Calculated properties

r2SCAN+rVV10 gives SnIn<sub>2</sub>I<sub>4</sub> (space group Pbam, no. 55) a mass density of 4.96 g/cm^3 and an E<sub>coh</sub> per atom of 2.57 eV atom⁻¹.

r2SCAN+rVV10 predicts that YAsS (space group Pnma, no. 62) has a mass density of 5.27 g/cm^3, an energy relative to competing phases of -82 meV atom⁻¹, an E<sub>coh</sub> per atom of 5.33 eV atom⁻¹ and an electronic DOS g(E<sub>F</sub>) of 0.01 per eV per atom.

r2SCAN gives scheelite-type calcium chromate a mass density of 3.51 g/cm^3, an energy relative to competing phases of 27 meV atom⁻¹ and an E<sub>coh</sub> per atom of 5.32 eV atom⁻¹. Experiment gives CaCrO4 (I41/amd) a density of 3.12 g/cm³.

r2SCAN gives TcZrSb (space group Pnma, no. 62) a mass density of 8.77 g/cm^3, an E<sub>coh</sub> per atom of 5.33 eV atom⁻¹ and an electronic DOS g(E<sub>F</sub>) of 0.196 per eV per atom.

PBEsol gives NbZrC<sub>2</sub> (space group R-3m, no. 166) a mass density of 7.33 g/cm^3 and an electronic DOS g(E<sub>F</sub>) of 0.31 per eV per atom.

r2SCAN+rVV10 gives ZnNa<sub>2</sub>SiTe<sub>4</sub> (space group I-4, no. 82) a mass density of 4.23 g/cm^3, an energy relative to competing phases of 44 meV atom⁻¹ and an E<sub>coh</sub> per atom of 2.94 eV atom⁻¹.

r2SCAN gives TcSiP (space group Cmc21) a mass density of 6.08 g/cm^3, an E<sub>coh</sub> per atom of 5.22 eV atom⁻¹ and an electronic DOS g(E<sub>F</sub>) of 0.073 per eV per atom.

r2SCAN gives HfLiRbTe<sub>3</sub> (space group P2<sub>1</sub>/m, no. 11) a mass density of 5.40 g/cm^3, an energy relative to competing phases of -9 meV atom⁻¹ and an E<sub>coh</sub> per atom of 3.74 eV atom⁻¹.

r2SCAN gives Sn<sub>6</sub>SiO<sub>8</sub> (space group F-43m, no. 216) a mass density of 5.18 g/cm^3, an energy relative to competing phases of 47 meV atom⁻¹ and an E<sub>coh</sub> per atom of 4.77 eV atom⁻¹.

r2SCAN predicts that L12 TiAl3 (space group Pm-3m) has a mass density of 3.45 g/cm^3, an energy relative to competing phases of 33 meV atom⁻¹, an E<sub>coh</sub> per atom of 4.27 eV atom⁻¹ and an electronic DOS g(E<sub>F</sub>) of 0.55 per eV per atom. As measured, TiAl3 (I4/mmm) has a density of 3.4 g/cm³.

r2SCAN gives wurtzite lithium fluoride (space group P6<sub>3</sub>mc, no. 186) a mass density of 2.19 g/cm^3 and an E<sub>coh</sub> per atom of 4.37 eV atom⁻¹. In experiments on LiF (Fm-3m), the cohesive energy is 849 kJ/mol, or 4.4 eV per atom (298 K, enthalpy of atomization at 25 C). In experiments on LiF (rock salt, Fm-3m), the density is 2.639 g/cm³ (X-ray).

r2SCAN gives VZn<sub>2</sub>BiO<sub>6</sub> (space group P-1, no. 2) a mass density of 6.22 g/cm^3, an energy relative to competing phases of 3 meV atom⁻¹ and an E<sub>coh</sub> per atom of 4.62 eV atom⁻¹.

r2SCAN gives RhPS (space group R3) a mass density of 6.06 g/cm^3, an energy relative to competing phases of -210 meV atom⁻¹ and an E<sub>coh</sub> per atom of 4.79 eV atom⁻¹. In the lab, RhPS (pyrite type) shows a density of 6.14 g/cm³ (298 K, X-ray density).

r2SCAN+rVV10 gives Cu<sub>3</sub>RbP (space group P4/nmm, no. 129) a mass density of 4.53 g/cm^3, an energy relative to competing phases of 86 meV atom⁻¹, an E<sub>coh</sub> per atom of 3.50 eV atom⁻¹ and an electronic DOS g(E<sub>F</sub>) of 0.54 per eV per atom.

r2SCAN+D4 predicts that AuSCl (space group P2<sub>1</sub>/c, no. 14) has a mass density of 6.01 g/cm^3.

r2SCAN+rVV10 predicts that K2TeI6 (space group P21/c) has a mass density of 4.34 g/cm^3, an energy relative to competing phases of -33 meV atom⁻¹ and an E<sub>coh</sub> per atom of 2.31 eV atom⁻¹.

r2SCAN gives ReHf<sub>2</sub>Li (space group Fm-3m, no. 225) a mass density of 13.06 g/cm^3, an energy relative to competing phases of 10 meV atom⁻¹ and an electronic DOS g(E<sub>F</sub>) of 0.71 per eV per atom.

r2SCAN predicts that rubidium calcium carbonate fluoride (RbCa(CO<sub>3</sub>)F) (space group P-6m2, no. 187) has a mass density of 3.24 g/cm^3, an energy relative to competing phases of 22 meV atom⁻¹ and an E<sub>coh</sub> per atom of 5.43 eV atom⁻¹.

r2SCAN+rVV10 predicts that Pt<sub>2</sub>La<sub>2</sub>I (space group P6<sub>3</sub>/mmc, no. 194) has a mass density of 8.93 g/cm^3, an energy relative to competing phases of 160 meV atom⁻¹, an E<sub>coh</sub> per atom of 5.63 eV atom⁻¹ and an electronic DOS g(E<sub>F</sub>) of 1.18 per eV per atom.

r2SCAN+rVV10 predicts that ordered K<sub>0.5</sub>Na<sub>0.5</sub>SbS<sub>2</sub> (space group P2/c, no. 13) has a mass density of 3.45 g/cm^3, an energy relative to competing phases of 6 meV atom⁻¹ and an E<sub>coh</sub> per atom of 3.33 eV atom⁻¹.

r2SCAN+rVV10 predicts that CuGeI3 (space group P6322) has a mass density of 5.63 g/cm^3, an energy relative to competing phases of 130 meV atom⁻¹ and an E<sub>coh</sub> per atom of 2.64 eV atom⁻¹.

r2SCAN+rVV10 gives ScAu<sub>3</sub>Cl<sub>6</sub> (space group P-31c, no. 163) a mass density of 5.93 g/cm^3, an energy relative to competing phases of 40 meV atom⁻¹ and an E<sub>coh</sub> per atom of 3.51 eV atom⁻¹.

r2SCAN gives Zn<sub>2</sub>InBO<sub>3</sub>I<sub>2</sub> (space group R3, no. 146) a mass density of 4.06 g/cm^3, an energy relative to competing phases of 8 meV atom⁻¹ and an E<sub>coh</sub> per atom of 4.02 eV atom⁻¹.

r2SCAN gives CaC<sub>6</sub> (space group P6/mmm, no. 191) a mass density of 2.56 g/cm^3, an energy relative to competing phases of 42 meV atom⁻¹, an E<sub>coh</sub> per atom of 6.88 eV atom⁻¹ and an electronic DOS g(E<sub>F</sub>) of 0.22 per eV per atom.

r2SCAN predicts that CaC (space group C2/m) has a mass density of 1.92 g/cm^3, an energy relative to competing phases of 116 meV atom⁻¹, an E<sub>coh</sub> per atom of 4.97 eV atom⁻¹ and an electronic DOS g(E<sub>F</sub>) of 0.49 per eV per atom.

r2SCAN+rVV10 predicts that K2Ba2Pt (space group R3m) has a mass density of 3.32 g/cm^3, an energy relative to competing phases of 62 meV atom⁻¹, an E<sub>coh</sub> per atom of 2.82 eV atom⁻¹ and an electronic DOS g(E<sub>F</sub>) of 0.73 per eV per atom.

r2SCAN+rVV10 predicts that ordered Mg<sub>0.5</sub>Hg<sub>0.5</sub>O (space group R-3m, no. 166) has a mass density of 8.12 g/cm^3, an energy relative to competing phases of 1 meV atom⁻¹ and an E<sub>coh</sub> per atom of 3.80 eV atom⁻¹.

r2SCAN predicts that BaSi<sub>3</sub> (space group I4/mmm, no. 139) has a mass density of 4.12 g/cm^3, an energy relative to competing phases of 161 meV atom⁻¹, an E<sub>coh</sub> per atom of 4.19 eV atom⁻¹ and an electronic DOS g(E<sub>F</sub>) of 0.32 per eV per atom.

r2SCAN gives RaZrO3 (space group Pm-3m) a mass density of 7.93 g/cm^3, an energy relative to competing phases of -53 meV atom⁻¹ and an E<sub>coh</sub> per atom of 6.65 eV atom⁻¹.

r2SCAN+rVV10 gives LaLi<sub>2</sub>I<sub>3</sub> (space group R-3m, no. 166) a mass density of 5.23 g/cm^3, an energy relative to competing phases of 33 meV atom⁻¹, an E<sub>coh</sub> per atom of 3.28 eV atom⁻¹ and an electronic DOS g(E<sub>F</sub>) of 0.21 per eV per atom.

r2SCAN predicts that ZrGeTe (space group P4/nmm) has a mass density of 6.76 g/cm^3, an energy relative to competing phases of -49 meV atom⁻¹, an E<sub>coh</sub> per atom of 4.84 eV atom⁻¹ and an electronic DOS g(E<sub>F</sub>) of 0.22 per eV per atom. In the lab, ZrGeTe (P4/nmm) shows a density of 7.66 g/cm³ (tetragonal, X-ray density).

vdW-DF3-opt2 predicts that AgBr8 (space group C2/m) has a mass density of 4.67 g/cm^3, an energy relative to competing phases of 15 meV atom⁻¹ and an electronic DOS g(E<sub>F</sub>) of 0.37 per eV per atom.